Calculated properties

Calculations on an α-In2Se3-type monolayer of In2Se3 (at +4% biaxial strain, relaxed from a polar start, fourfold metal below and sixfold above) with r²SCAN+rVV10 (remark: not checked against measurements) yield a d<sub>min</sub>(In–Se) for In with CN = 4 of 2.52 angstrom, a largest In–Se interatomic distance for In with 4 neighbours of 2.68 angstrom, a d<sub>min</sub>(In–Se) for In with CN = 6 of 2.72 angstrom and a largest In–Se interatomic distance for In with 6 neighbours of 2.92 angstrom.